Computed values

Zn2(BO3)(OH) (P2_1, no. 4)
functional: r2SCAN, static, by perturbation theory
static-limit second-order nonlinear coefficient d for identical polarisations at the optimum orientation: 1.55 pm/V
d_powder(ω = 0): 0.87 pm/V

Ga2Te3 (digallium tritelluride) (Cc, no. 9)
functional: r2SCAN, static, by perturbation theory
static-limit second-order nonlinear coefficient d for identical polarisations at the optimum orientation: 293.19 pm/V
d_powder(ω = 0): 150.06 pm/V

KPbBP2O8 (Cc, no. 9)
functional: r2SCAN, static, by perturbation theory
static-limit second-order nonlinear coefficient d for identical polarisations at the optimum orientation: 2.132 pm/V
d_powder(ω = 0): 1.23 pm/V